crystal  symmetry  system  theory  volume per atom [Å3/atom]
trigonal GaAl$_5$SbAs$_5$  P3m1  under biaxial strain of -3% in the (0001) plane  HSE06  22.8